Computed values

Al2CuNi9 in P4/mmm, #123 was studied in r2SCAN, where its volume equals 10.9 Å³ per atom. Ca5P3H in P63/mcm, #193 was studied in r2SCAN shifted to the HSE06 gap, where its refractive index at 589 nm (E ⊥ c) equals 3.25 and its RI at 589 nm (along c) equals 3.26. Within r2SCAN, RhAsP in P21/c, #14 is found to have a splitting of the top two valence bands of 0.00 eV. Within r2SCAN, the 193Ir Mössbauer spectrum of Al2Ir2Ca in P4/mbm, #127 is found to have a δ_IS (Ir, rel. to Ir metal) of 0.33 mm/s.